{"formula": "RuCuO5", "sg": "#18", "xc": "r2SCAN+rVV10", "E_f [eV per atom]": -0.8}
{"formula": "NiBeB", "sg": "Pnma", "xc": "r2SCAN meta-GGA", "density [g/cm3]": 5.63, "energy above the convex hull of competing phases [meV/atom]": 169, "E_coh [eV per atom]": 5.03, "N(EF) [per eV per atom]": 0.40}
{"formula": "WB2O5", "sg": "#14", "xc": "r2SCAN meta-GGA", "net spin moment [Bohr magnetons per atom]": 0.0}
{"formula": "In4Ga3P3Se6", "sg": "F222", "xc": "HSE06 hybrid DFT", "calculated band gap [eV]": 1.3}
{"formula": "SnZn2Zr2", "sg": "#65", "xc": "r2SCAN meta-GGA", "net spin moment [Bohr magnetons per atom]": 0.0}
{"formula": "NiBi2O5", "sg": "#2", "xc": "r2SCAN+U+rVV10", "density [g/cm3]": 9.12, "energy above the convex hull of competing phases [meV/atom]": 45}
{"formula": "K16LiMgV8Mn6H48", "sg": "Fm-3m", "case": "(111) surface", "xc": "r2SCAN+rVV10", "surface energy γ [J/m2]": 0.8}
{"formula": "HfScSi", "sg": "#38", "xc": "r2SCAN meta-GGA", "density [g/cm3]": 6.94, "energy above the convex hull of competing phases [meV/atom]": 186, "E_coh [eV per atom]": 5.59, "N(EF) [per eV per atom]": 0.86}
{"formula": "GaCrGeS5", "sg": "P-1", "xc": "r2SCAN+rVV10", "remark": "the magnetic order is undecided", "largest atomic magnetic moment [μ_B]": 2.79, "μ_0M_s [T]": 0.20, "ferromagnetic stabilization energy relative to the lowest competing magnetic order [meV per magnetic atom]": 0.0}
{"formula": "IrSr2SiSe6", "sg": "#65", "xc": "r2SCAN meta-GGA", "average volume per atom [Å^3/atom]": 24}
{"formula": "GaInZnS4", "sg": "#82", "xc": "G0W0 from r2SCAN", "calculated minimum direct gap minus fundamental gap from G0W0, excluding exciton binding [eV]": 0.00}
{"formula": "Nb5Te4", "sg": "#87", "xc": "PBEsol+DMFT at 600 K with a fixed double counting", "share of the density of states projected onto magnetic ions at the poorer gap edge in dynamical mean-field theory (0 if there is no gap or a wide band sets it) [%]": 0.00}